SrCu2As2 (I4/mmm), (101) surface, 7.7 Å film by RPBE => work function 4.54 eV